compound, symmetry, case, functional, remark, result, experimental value
C10H6Se2, P-1, -, r²SCAN+D3(BJ)-ATM, -, hole mass (harmonic mean over directions) 2.205 m_e, -
monoclinic WO3, P21/c, +1.5% shear strain between [010] and [001], HSE06 hybrid DFT, -, computed band gap 2.90 eV, unstrained WO3 (P21/c): band gap 2.8 eV (approximate)
tetragonal Ti2YBaO6, No. 123, -, DFT-LDA, -, computed band gap 0.00 eV, -
orthorhombic SnY4PTe2, No. 65, P2/m order with 62% unlike pairs, DFT (PBEsol), -, density of states within about 0.4 eV of the Fermi level 0.388 states/eV per atom; energy relative to the P2/m order with 46% unlike pairs 38.91 meV/atom, -
Mg4Sn3, Immm, at 0.5 GPa, r²SCAN+SOC, -, density of states within about 0.2 eV of the Fermi level 0.366 states/eV per atom, -
monoclinic Hf2SnSSe5, No. 8, -, optB88-vdW, doubtful, mean electron mass 0.64 electron masses, -
Ir3P2, P-4m2, -, HSE06 hybrid DFT, -, computed band gap 0.00 eV, -
MgAsP, C222, +1.5% shear strain between [001] and [010], DFT (PBEsol), -, onset of strong absorption (10 per μm) 1.970 eV; reflectance at 589 nm 40.13 %; refractive index at 589 nm 4.364; extinction coefficient at 589 nm 0.620; refractive index at 193 nm 1.217; extinction coefficient at 193 nm 2.436, -
rhombohedral Sc2AsTe, No. 166, +1% uniaxial strain along [11-20], r²SCAN+SOC, -, density of states within about 0.2 eV of the Fermi level 0.474 states/eV per atom; mean Fermi velocity 4.596 10⁵ m/s, -
tetragonal GaCuBr4, No. 82, -, AM05, -, shear modulus (Hill average) 5.41 GPa; Young's modulus (Hill average) 12.84 GPa; elastic constant C11 11.32 GPa; elastic constant C12 0.90 GPa; elastic constant C13 6.75 GPa, -
tetragonal CHN, -, at 4 GPa, r²SCAN+D3(BJ), -, computed smallest direct gap 6.245 eV, -
monoclinic Zn6SSe2Te3, No. 6, -, Stillinger-Weber (force field), -, shear modulus (Hill average) 32.62 GPa; Young's modulus (Hill average) 86.08 GPa; Poisson's ratio (Hill average) 0.320; longitudinal speed of sound in a polycrystal 4.809 km/s; transverse speed of sound in a polycrystal 2.477 km/s; elastic Debye temperature 281.9 K, -
monoclinic SnCdSTe, No. 8, -, PET-OMat-S (machine-learned potential), without LO-TO splitting, top optical phonon 250 cm⁻¹, -
Sb2Ga2P3As, P3m1, -, TASK, -, density of states within about 0.2 eV of the Fermi level 0.309 states/eV per atom, -
tetragonal Ca2GeO4, No. 139, at 16 GPa, rigid-ion Morse (force field), -, elastic constant C44 67.12 GPa; Poisson's ratio (Hill average) 0.327; longitudinal speed of sound in a polycrystal 8.816 km/s; transverse speed of sound in a polycrystal 4.474 km/s; elastic Debye temperature 674.7 K, -
triclinic BiPb2SbTe5, No. 1, -, r2SCAN meta-GGA, -, energy of formation -0.28 eV per atom, -
cubic TaYMgSrO6, No. 216, -, r2SCAN meta-GGA, -, computed band gap 3.66 eV, -
Li3TeS3F, R3m, -, HSE06 hybrid DFT, -, computed band gap 3.44 eV, -
rhombohedral Sn2Te3, No. 166, -, HSE06 hybrid DFT, doubtful: it includes the strain energy of another functional's geometry, energy of formation -0.13 eV per atom, -
V, Im-3m, +2% biaxial strain in the (111) plane, r2SCAN meta-GGA, -, "density of states within about 0.2 eV of the Fermi level 1.611 states/eV per atom; mean Fermi velocity 4.197 10⁵ m/s; energy relative to the unstrained cell 0.026 meV/atom; mean in-plane stress, positive in tension -0.556 GPa", -
rock-salt GaP, -, -, MACE-MPA-0 (machine-learned potential), -, shear modulus (Hill average) 55.46 GPa; Young's modulus (Hill average) 138.4 GPa; elastic constant C11 204.8 GPa; elastic constant C12 34.93 GPa; elastic constant C44 41.41 GPa; Poisson's ratio (Hill average) 0.248, "GaP (F-43m): shear modulus 56.5 GPa, Young's modulus 140 GPa, Poisson's ratio 0.31 (single crystal)"
Ga4TaNb3O16, C2, "-3.6% uniaxial strain along [001], other dimensions held", r2SCAN meta-GGA, doubtful, hole mass (harmonic mean over directions) 1.605 m_e, -
HgAlBr4, P-1, -, r²SCAN+D3(BJ), -, mean electron mass 1.39 electron masses, -
tetragonal Sc2Sr2O5, No. 123, -, mBJ, -, computed band gap 4.07 eV, -
Mn2CoNi4, Imm2, -, HSE06 hybrid DFT, -, density of states within about 0.2 eV of the Fermi level 0.303 states/eV per atom; spin polarisation near the Fermi level -28.03 %; largest spin moment on one atom 3.817 μB, -
cubic GaIrTiCa, No. 216, -, HLE16, doubtful, mean electron mass 1.41 electron masses, -
monoclinic Sc2GeO5, No. 15, -1% uniaxial strain along [010], AM05, -, computed band gap 4.34 eV, -
monoclinic C2H4N4, No. 9, -, B3LYP, -, computed band gap 6.82 eV, -
monoclinic Pb5Zn3S8, No. 6, -, revPBE0, -, computed band gap 2.37 eV, -
orthorhombic Ga2Au5Ca, No. 71, -, r2SCAN meta-GGA, -, density 12.28 g/cm³; mean distance to the nearest neighbour 2.599 Å; lattice constant a 4.076 Å; lattice constant b 7.207 Å; lattice constant c 10.72 Å; mean distance from the Ga site to its 7 nearest neighbours 2.670 Å, -
orthorhombic PdAg2Ba, No. 63, -, PET-OMat-S (machine-learned potential), -, bulk modulus 33 GPa, -
orthorhombic Pb3Sn, No. 59, -, HSE06 hybrid DFT, -, computed band gap 0.00 eV, -